Calculations on ZrSnSe4 in P2/m with r2SCAN+rVV10 yield a mass density of 5.57 g/cm^3, a signed distance to the hull of all other phases (positive above) of 62 meV atom⁻¹, a cohesive energy of the solid of 4.32 eV per atom and a N(E_F) of 0.13 per eV per atom.

With r2SCAN meta-GGA, we obtain for monoclinic Mg31PtC48 in No. 8 an enthalpy of formation of 0.14 eV per atom.

As measured, TaS (phase not stated) has a density of 9.2 g/cm³. Calculations on rocksalt tantalum monosulfide with r2SCAN meta-GGA yield a mass density of 11.26 g/cm^3, a cohesive energy of the solid of 5.66 eV per atom and a N(E_F) of 0.803 per eV per atom.

With r2SCAN+rVV10, we obtain for cubic Ho3TlC(110) surface in No. 221 a workfunction of 2.46 eV.

Calculations on triclinic AgHg3Cl8 in No. 2 (bands: r2scan) with r2SCAN meta-GGA yield an energy width W of the d bands nearest the Fermi level of 0.47 eV, a maximum hopping amplitude t_max of the frontier d bands of 0.059 eV and a spread of the on-site energies of the frontier d orbitals of 0.00 eV.

Calculations on the (100) surface of CdZn3Se4 in P-43m with r2SCAN+rVV10 yield a surface formation energy of 0.65 J m⁻².

Calculations on tetragonal SrGaAlSe4 in No. 125 with r2SCAN+rVV10, without spin-orbit coupling, at 300 K yield a m*_DOS,e of 0.35 m₀ and a valence-band DOS effective mass of 2.69 m₀.

Calculations on hexagonal gallium monophosphide with HSE06 hybrid DFT yield a net magnetization of 0.00 μB per atom.

With r2SCAN+U, we obtain for the (100) surface plane of spessartine (Mn3Al2Si3O12) (remark: may be polar) a surface formation energy of 1.67 J m⁻².

Calculations on TbB in R-3m with r2SCAN+D4 yield an exfoliation energy per unit area of 115.6 meV/Å^2 and an exfoliation energy excluding the vdW contribution of 104.62 meV/Å^2.

Calculations on hexagonal Ta3Se4 in No. 176 with r2SCAN+rVV10 yield an elongation of the equilibrium crystal shape of 1.29, a flatness of the minimum-surface-energy crystal shape of 1, a fraction of the Wulff shape covered by the predominant {hkl} family of 45 %, an area-weighted mean surface energy from the Wulff construction of 0.88 J m⁻², a 5 nm particle formation energy of -0.691 eV per atom and a Wulff crystal sphericity of 0.94.

With r2SCAN meta-GGA, we obtain for cubic Sc31MoAg32 in No. 229 a net magnetization of 0.00 μB per atom.